{"compound": "rock-salt beryllia", "method": "PBEsol", "total energy per atom referenced to the wurtzite (B4) structure [meV atom⁻¹]": 430.6}
{"compound": "rock-salt CdS", "space_group": "Fm-3m", "method": "PET-OMat-S (machine-learned potential)", "total energy per atom referenced to the wurtzite (B4) structure [meV atom⁻¹]": 136.7}
{"compound": "B3 zinc(II) oxide", "method": "LDA", "remark": "doubtful: it includes the strain energy of another functional's geometry", "total energy per atom referenced to the wurtzite (B4) structure [meV atom⁻¹]": 6.69}
{"compound": "3C-SiC", "space_group": "F-43m", "method": "LDA", "remark": "doubtful: it includes the strain energy of another functional's geometry", "total energy per atom referenced to the wurtzite (B4) structure [meV atom⁻¹]": -2.29}